Relaxed structures from a DFT study of an O vacancy near the interface of orthorhombic Hf0.5Zr0.5O2(100) on amorphous Al2O3

They can include metastable forms and reference structures, such as a clean host or a free molecule. Learned potentials proposed many of the starting structures, and made any amorphous part.

A periodic cell (Al108Hf50O361Zr50), relaxed in HSE06:
569
Lattice="11.3553 11.343 0 -11.2586 11.343 0 0 0 24.4208" pbc="T T T"
O -6.641 10.638 0.04
O 4.671 10.654 0.042
O -4.127 15.265 0.049
O 7.191 15.312 0.01
O -7.703 8.142 0.115
O 3.625 8.161 0.105
O -3.893 8.746 0.123
O -5.006 12.905 0.135
O 6.334 12.925 0.12
O 1.336 3.438 0.161
O -2.668 6.166 0.172
O 7.364 8.736 0.172
O 1.374 14.751 0.202
O -1.398 10.112 0.322
O 9.91 10.24 0.288
O -6.55 15.813 0.278
O 4.764 15.824 0.281
O -2.652 17.388 0.327
O -9.043 11.127 0.445
O 2.27 11.124 0.448
O -2.179 2.246 0.526
O -0.135 6.574 0.528
O -2.185 13.537 0.532
O -0.032 17.837 0.769
Zr -4.846 11.05 0.947
Zr 6.483 11.059 0.939
Zr -2.423 4.291 1.136
Zr 4.166 6.379 1.064
Zr 2.032 13.024 1.14
Zr -9.28 13.051 1.105
Zr 4.204 17.711 1.067
Zr -0.226 19.849 1.083
Zr -0.207 8.435 1.232
Zr -2.414 15.548 1.251
Hf 1.071 5.123 1.412
Hf -3.751 7.248 1.505
Hf -7.983 9.705 1.481
Hf 3.367 9.726 1.48
Hf 9.96 11.995 1.522
Hf -5.694 14.357 1.494
Hf 5.639 14.368 1.486
Hf 1.175 16.393 1.505
Hf -1.358 11.96 1.57
Hf -3.71 18.584 1.557
O -7.436 13.188 1.819
O 3.889 13.19 1.825
O 1.576 8.665 2.037
O -3.111 10.979 2.029
O 8.211 10.993 2.024
O 1.583 19.957 1.977
O -0.653 4.132 2.102
O -0.598 15.394 2.118
O -5.354 6.206 2.241
O 5.946 6.203 2.269
O 0.464 1.145 2.403
O -1.845 7.955 2.397
O -1.765 19.294 2.394
O 2.804 5.663 2.514
O -6.184 10.207 2.491
O 5.15 10.218 2.497
O 0.511 12.46 2.451
O 2.904 16.967 2.548
O -3.931 14.743 2.586
O 7.407 14.765 2.55
O -7.426 7.982 2.745
O 3.902 7.993 2.746
O -5.187 12.557 2.742
O 6.14 12.573 2.732
O 1.646 3.424 2.771
O -2.926 5.7 2.795
O -0.682 10.248 2.81
O 1.717 14.722 2.818
O -0.618 21.601 2.765
O -2.889 17.021 2.87
O 0.413 6.443 3.111
O -4.175 8.562 3.123
O -8.619 10.909 3.142
O 2.707 10.936 3.141
O 7.153 8.564 3.155
O -1.823 13.111 3.229
O 9.501 13.117 3.222
O -6.355 15.313 3.222
O 4.978 15.297 3.235
O 0.517 17.623 3.262
Zr -2.47 9.66 3.71
Zr 8.87 9.673 3.699
Zr 4.442 11.986 3.748
Zr -0.133 2.907 3.763
Zr 2.142 7.444 3.776
Zr -6.883 11.965 3.75
Zr -0.08 14.236 3.801
Zr 2.162 18.773 3.773
Zr -4.685 5.134 3.864
Zr -4.658 16.477 3.904
Hf 3.092 4.094 4.11
Hf -1.393 6.363 4.069
Hf -5.954 8.639 4.106
Hf 5.368 8.657 4.119
Hf -10.46 10.884 4.07
Hf 0.861 10.887 4.088
Hf -3.672 13.16 4.101
Hf 7.653 13.173 4.076
Hf 3.169 15.433 4.143
Hf -1.332 17.695 4.096
O 0.987 8.866 4.649
O -8.041 13.372 4.623
O 1.016 20.2 4.635
O -1.252 4.344 4.674
O -5.819 6.613 4.72
O 5.493 6.63 4.734
O -3.545 11.107 4.661
O 7.774 11.113 4.656
O 3.284 13.37 4.651
O -1.218 15.666 4.697
O 0.203 1.28 5.08
O 2.447 5.84 5.116
O -2.057 8.095 5.079
O -6.583 10.385 5.134
O 4.728 10.397 5.139
O 0.247 12.616 5.11
O 2.512 17.183 5.146
O -2.007 19.441 5.086
O -4.292 14.864 5.193
O 7.027 14.873 5.175
O 1.347 3.553 5.403
O -3.176 5.826 5.384
O -7.72 8.126 5.384
O 3.589 8.13 5.388
O -0.906 10.367 5.408
O -5.422 12.629 5.391
O 5.901 12.638 5.388
O 1.402 14.891 5.423
O -3.131 17.161 5.416
O -0.861 21.717 5.385
O -0.149 6.58 5.811
O -4.656 8.853 5.815
O 6.649 8.861 5.83
O -9.19 11.084 5.823
O 2.125 11.089 5.833
O -2.38 13.366 5.833
O 8.939 13.381 5.823
O -6.877 15.653 5.834
O 4.433 15.645 5.855
O -0.12 17.92 5.86
Zr -2.536 4.084 6.414
Zr 4.245 6.368 6.417
Zr -0.277 8.629 6.396
Zr -4.775 10.89 6.408
Zr 6.541 10.899 6.403
Zr -9.285 13.126 6.393
Zr 2.031 13.125 6.414
Zr -2.485 15.42 6.432
Zr 4.295 17.714 6.416
Zr -0.233 19.974 6.397
Hf 0.981 5.145 6.723
Hf -3.522 7.413 6.719
Hf -8.029 9.691 6.745
Hf -1.253 11.946 6.721
Hf 10.053 11.953 6.706
Hf -5.747 14.216 6.749
Hf 1.041 16.489 6.735
Hf -3.47 18.76 6.722
Hf 3.285 9.697 6.753
Hf 5.573 14.213 6.75
O -0.704 3.998 7.307
O -5.205 6.265 7.266
O 6.095 6.271 7.27
O 1.552 8.598 7.303
O -2.966 10.828 7.324
O 8.348 10.834 7.321
O -7.459 13.061 7.299
O 3.858 13.062 7.314
O -0.649 15.334 7.317
O 1.602 19.925 7.293
O 0.472 1.117 7.706
O 2.748 5.668 7.707
O 0.524 12.456 7.723
O 2.809 17.004 7.723
O -1.76 7.955 7.757
O -6.24 10.199 7.806
O 5.073 10.206 7.812
O -3.98 14.751 7.763
O 7.336 14.755 7.753
O -1.71 19.3 7.763
O -2.836 5.672 7.993
O -7.392 7.954 8.009
O 3.913 7.958 8.01
O -0.637 10.201 8.023
O -5.1 12.49 8.043
O 6.217 12.494 8.047
O -2.79 17.013 7.996
O -0.584 21.546 8.007
O 1.629 3.389 8.05
O 1.687 14.727 8.063
O 0.402 6.299 8.45
O -4.114 8.519 8.459
O 7.194 8.522 8.462
O -8.598 10.816 8.492
O 2.713 10.819 8.502
O -1.829 13.113 8.477
O 9.481 13.113 8.472
O -6.342 15.329 8.482
O 4.979 15.319 8.499
O 0.462 17.63 8.468
Zr -0.178 2.864 9.043
Zr -4.657 5.155 9.016
Zr 2.138 7.383 9.013
Zr -6.852 11.919 9.049
Zr -0.125 14.202 9.048
Zr -4.618 16.504 9.013
Zr 2.192 18.72 9.016
Zr -2.436 9.705 9.08
Zr 8.87 9.715 9.078
Zr 4.466 11.924 9.058
Hf -10.461 10.812 9.286
Hf 0.85 10.804 9.296
Hf 3.117 4.005 9.365
Hf -1.401 6.386 9.358
Hf -5.898 8.569 9.412
Hf 5.407 8.578 9.411
Hf -3.627 13.182 9.414
Hf 7.688 13.187 9.42
Hf 3.176 15.343 9.375
Hf -1.351 17.731 9.351
O -5.905 6.53 9.839
O 5.399 6.54 9.837
O 0.957 8.806 9.926
O -8.031 13.312 9.944
O 1.008 20.155 9.911
O -1.205 4.367 10.001
O -3.567 11.16 9.982
O 7.737 11.167 9.985
O 3.278 13.309 9.958
O -1.168 15.705 9.993
O 2.469 5.735 10.238
O 2.526 17.071 10.248
O 0.234 1.191 10.279
O 0.273 12.526 10.288
O -4.218 14.924 10.335
O 7.117 14.931 10.331
O -1.991 8.112 10.415
O -1.938 19.459 10.404
O -6.543 10.329 10.513
O 4.761 10.337 10.519
O -3.177 17.229 10.53
O -3.217 5.882 10.552
O -0.979 10.426 10.626
O 10.326 10.438 10.614
O 1.332 3.478 10.717
O -7.756 8.057 10.671
O 3.546 8.064 10.672
O -5.496 12.68 10.71
O 5.814 12.694 10.729
O 1.374 14.819 10.721
O -4.513 8.891 11.017
O 6.795 8.904 11.009
O -0.166 6.614 11.176
O -9.168 10.923 11.19
O 2.131 10.919 11.198
O -2.349 13.359 11.155
O 8.97 13.366 11.155
O -6.879 15.588 11.21
O 4.432 15.573 11.243
O -0.116 17.953 11.176
Zr -9.371 12.896 11.525
Zr 1.935 12.893 11.524
Zr 4.111 6.281 11.644
Zr -2.618 15.499 11.628
Zr 4.167 17.616 11.644
Zr -0.183 20.101 11.632
Zr -2.676 4.154 11.657
Zr -0.237 8.749 11.652
Zr -4.778 10.855 11.704
Zr 6.523 10.862 11.71
Hf 0.807 5.05 11.885
Hf 0.862 16.393 11.893
Hf -3.377 18.765 11.946
Hf -3.423 7.41 11.97
Hf -7.9 9.538 12.122
Hf 3.399 9.534 12.133
Hf -1.244 11.939 12.171
Hf 10.064 11.955 12.182
Hf -5.924 14.078 12.187
Hf 5.365 14.056 12.25
O -5.398 6.84 12.354
O 5.907 6.846 12.35
O -0.804 15.456 12.642
O -0.852 4.13 12.652
O 2.353 5.935 12.728
O -2.861 10.676 12.718
O 8.446 10.701 12.722
O -7.833 13.345 12.747
O 2.419 17.272 12.733
O 1.511 8.537 12.796
O 3.449 13.311 12.787
O 1.564 19.877 12.773
O 0.395 1.652 12.92
O 0.44 12.972 12.917
O -4.159 14.727 12.934
O 7.15 14.703 12.965
O -3 5.696 13.106
O -1.635 8.079 13.116
O -0.179 10.35 13.103
O -2.934 17.045 13.053
O -1.586 19.438 13.082
O -0.117 21.702 13.08
O -6.092 9.803 13.199
O 5.211 9.774 13.189
O 6.112 12.24 13.224
O -5.143 12.262 13.208
O -7.485 7.709 13.448
O 3.817 7.698 13.44
O -3.92 8.249 13.838
O 7.39 8.263 13.816
O -1.874 1.972 13.894
Al -0.342 2.988 13.941
O 1.361 3.892 13.9
Al -5.675 7.794 13.91
Al 5.629 7.836 13.89
O -8.432 10.432 13.907
O 2.871 10.434 13.923
O -1.831 13.29 13.889
Al -0.287 14.306 13.916
O 1.408 15.228 13.879
Al 2.154 18.513 14.033
Al 2.105 7.168 14.05
Al -2.654 9.508 14.095
Al 8.639 9.525 14.095
O -6.844 15.194 14.104
Al 2.901 2.946 14.16
Al 1.195 9.918 14.205
Al 2.91 14.242 14.202
O 4.438 15.13 14.162
Al 1.248 21.266 14.185
Al -3.364 14.013 14.31
Al 7.975 14.063 14.372
O 0.351 17.708 14.436
O 0.304 6.387 14.471
Al -1.146 7.357 14.731
Al -3.582 17.038 14.677
Al -1.067 18.725 14.668
Al -3.63 5.722 14.757
O -5.388 6.064 14.8
O 5.949 6.092 14.808
Al -4.91 11.656 14.841
Al 6.402 11.68 14.863
Al -7.113 9.927 15.035
Al 4.186 9.949 15.061
Al 4.474 5.203 15.19
Al 4.503 16.513 15.21
O 1.591 8.434 15.295
O -3.574 10.541 15.273
O 7.718 10.547 15.272
O -3.145 15.442 15.341
O 1.611 19.768 15.264
O -1.233 20.409 15.346
O -3.196 4.129 15.425
Al 0.945 4.973 15.401
O 2.75 5.828 15.359
O -1.283 9.057 15.376
Al 0.996 16.308 15.392
O 2.774 17.152 15.368
O -6.039 8.515 15.513
O 5.251 8.525 15.512
O -4.288 13.143 15.478
O 7.035 13.155 15.491
O -8.857 13.472 15.525
O -0.506 3.869 15.579
O -10.542 11.005 15.605
O 0.748 10.983 15.639
O 2.301 13.485 15.568
O -0.435 15.168 15.56
O -2.344 17.948 15.626
O -2.407 6.614 15.728
O -6.287 11.318 15.825
O 5.015 11.343 15.834
Al -9.668 12.334 16.453
Al 1.618 12.283 16.53
Al -0.309 21.379 16.542
O -8.08 9.893 16.55
O 3.227 9.938 16.584
Al -0.341 9.983 16.579
Al -1.883 15.215 16.57
Al -1.926 3.932 16.688
O 4.439 4.929 16.945
Al 2.182 19.989 16.938
Al -5.213 8.144 17.032
Al 6.095 8.161 17.027
Al 2.179 8.652 16.964
Al -3.176 10.305 16.98
Al 8.142 10.344 16.986
O 4.447 16.251 16.964
O 1.147 5.266 17.215
Al -3.978 13.324 17.172
Al 7.365 13.33 17.194
O 1.145 16.614 17.231
O -2.258 2.3 17.314
O -3.483 8.62 17.339
O 7.844 8.622 17.255
O 9.74 10.983 17.338
O -2.227 13.625 17.301
O -4.678 6.446 17.434
O -1.567 10.88 17.428
Al -2.673 18.242 17.421
Al 2.902 5.689 17.454
Al -7.047 11.004 17.513
Al 4.288 11.033 17.542
Al 2.913 17.021 17.453
O -4.581 17.814 17.476
O 0.407 1.61 17.605
Al -2.761 6.867 17.648
O 0.682 20.536 17.747
O 3.09 7.403 17.773
O 0.683 9.199 17.801
O -4.084 11.639 17.753
O 7.205 11.641 17.764
O -8.585 11.965 17.823
O 0.405 12.727 17.765
O -2.313 16.387 17.812
O 3.066 18.736 17.772
O 2.759 12.015 17.867
O -4.823 14.587 17.879
O 6.456 14.566 17.875
Al -5.349 16.216 17.915
Al 5.947 16.195 17.905
O -2.301 5.073 17.987
O -5.959 9.445 17.971
O 5.367 9.447 17.975
O -0.998 7.183 18.227
O -1.003 18.48 18.191
Al -1.168 1.187 18.333
Al -1.251 12.478 18.324
Al 0.196 5.899 18.581
Al 0.245 17.277 18.63
O 4.99 11.626 19.11
O -6.348 11.668 19.069
Al -9.793 12.478 19.067
Al 1.573 12.456 19.175
O 3.079 5.369 19.283
Al 0.006 8.367 19.284
O 3.021 16.724 19.294
Al -0.055 19.783 19.256
O 1.2 7.059 19.471
Al -4.518 11.508 19.468
Al 6.839 11.534 19.511
O 1.177 18.475 19.517
O -0.034 0.197 19.573
Al -2.33 16.35 19.588
O -1.697 20.529 19.645
O 1.608 2.869 19.73
O -3.353 6.775 19.724
Al 3.053 7.264 19.746
Al -6.296 9.197 19.654
Al 5.021 9.249 19.668
O 1.61 14.239 19.746
O -5.463 16.258 19.684
O 5.761 16.289 19.657
Al 3.048 18.593 19.741
O -1.272 2.373 19.764
O -0.456 4.843 19.812
O -8.078 9.167 19.848
O -2.485 11.616 19.847
O -1.135 13.578 19.794
O -0.538 16.19 19.828
O -6.335 7.462 19.856
O 5.048 7.492 19.878
O 3.226 9.2 19.859
O 0.383 11.214 19.934
O 8.678 11.723 19.927
O -3.199 17.931 19.925
Al -2.294 5.146 19.957
O -1.536 8.895 20.098
Al 2.978 3.907 20.224
Al -5.033 6.426 20.337
O -6.923 14.146 20.342
Al 2.983 15.272 20.256
Al 0.03 3.28 20.409
O -3.356 3.814 20.358
Al 6.299 6.403 20.404
O -4.962 10.103 20.445
O -4.474 12.994 20.404
O 6.714 13.042 20.443
O 4.352 14.202 20.356
O -3.208 15.092 20.357
O 6.392 10.097 20.48
Al 10.047 10.682 20.451
O -8.796 11.824 20.453
O 2.655 11.905 20.517
Al -7.1 12.397 20.493
Al 4.334 12.45 20.531
Al 0.054 14.632 20.458
Al -5.099 14.695 20.51
Al 6.167 14.762 20.502
Al -1.177 10.588 20.56
Al 8.533 13.452 20.622
Al -2.704 13.361 20.655
Al -9.165 10.134 20.814
Al 2.049 10.232 20.763
Al -2.252 19.241 20.814
O 0.65 20.635 20.815
O 0.763 9 20.979
Al -2.417 7.672 21.131
O -1.992 5.998 21.583
O 3.034 7.182 21.787
O 2.962 18.534 21.792
O 2.46 4.335 21.912
O 2.418 15.72 21.93
O -3.598 8.6 22.034
O -6.516 11.689 22.016
O 0.172 2.818 22.109
O -4.969 6.223 22.073
O 7.866 8.476 22.069
O 4.842 11.711 22.07
O -4.885 17.514 22.122
Al -5.258 10.417 22.184
Al 6.079 10.438 22.207
O 9.943 10.453 22.206
O 0.203 14.159 22.155
Al -0.108 19.485 22.229
O -1.311 10.602 22.294
O -5.117 14.833 22.311
O 6.121 14.882 22.31
Al 0.271 8.163 22.432
O -8.503 10.047 22.435
O 2.788 10.061 22.415
O -2.55 13.453 22.432
O 8.724 13.486 22.414
O 0.479 6.422 22.474
O -6.074 8.848 22.485
O 5.309 8.845 22.497
Al 2.128 5.931 22.644
O 0.355 17.751 22.597
Al 2.039 17.316 22.692
Al -7.756 8.503 22.818
Al 3.614 8.541 22.796
Al 1.74 3.035 22.91
O -1.44 8.023 22.895
Al 1.786 14.39 22.945
Al 6.581 7.736 23.091
Al -4.785 7.765 23.075
Al -1.254 6.066 23.299
Al -2.63 9.555 23.341
O -3.983 10.874 23.324
Al 3.497 11.448 23.339
Al 7.23 13.875 23.322
Al -1.144 2.541 23.404
Al 8.675 9.482 23.423
O 7.352 10.832 23.353
Al -7.813 11.436 23.356
O -8.524 13.05 23.37
O 2.781 13.06 23.395
Al -4.036 13.826 23.371
Al 6.063 16.334 23.428
Al -1.093 13.882 23.459
Al -5.229 16.291 23.457
Al -0.119 22.065 23.482
Al -0.141 10.712 23.604
O 0.71 20.511 23.579
O -1.413 19.308 23.655
O -1.246 4.299 23.789
O 0.723 9.165 23.802
O -1.235 15.647 23.831
Al -1.079 17.466 23.784
O -0.153 1.048 24.068
O -0.108 12.379 24.177
O -5.389 6.678 24.335
O 2.446 5.832 24.365
O 5.942 6.655 24.356
O 2.464 17.156 24.392
